Calculations on Hf4AsGaN2 [P-6m2] with PBEsol yield a volume of 15.0 Å³ per atom.

Calculations on Cd2GeSe4 [I-42m] (+2.4% biaxial strain in the (001) plane, other dimensions held) with PBEsol yield an energy relative to the unstrained cell of 5.592 meV/atom and a mean in-plane stress, positive in tension of 1.292 GPa.

With r²SCAN, we obtain for ordered Si0.5Ge0.5O2 [P1] ((100) in-plane biaxial strain of -0.5%) (remark: without LO-TO splitting) a top optical phonon of 1118 cm⁻¹.

Calculations on FeI4 [Cmmm] with rev-vdW-DF2 yield a density of states within about 0.4 eV of the Fermi level of 1.159 states/eV per atom and a largest spin moment on one atom of 2.412 μB.

With MACE-MPA-0+D3(BJ) (machine-learned potential), we obtain for Ba2La4S5O3 [Cm] (remark: doubtful: the cell and its end members may not have kept one structure) an energy of mixing from BaLa2O4 and BaLa2S4 in the Fd-3m structure of 18.15 meV/atom.

Calculations on TaMo2CrN2 [P4mm] with r²SCAN yield a density of states within about 0.4 eV of the Fermi level of 0.383 states/eV per atom, a spin polarisation near the Fermi level of 13.40 % and a largest spin moment on one atom of 2.416 μB.

In the lab, unstrained SiC (cubic, F-43m) shows a smallest direct gap of 6.0 eV (300 K). With r²SCAN+rVV10, we obtain for 21R-SiC [R3m] (+3.6% uniaxial strain along [1-100], other dimensions held) a computed smallest direct gap of 3.219 eV.

With PBEsol, we obtain for CuZnVO4 [Cmcm] a mean electronic relative permittivity of 6.696 and a long-wavelength refractive index (mean over directions) of 2.588.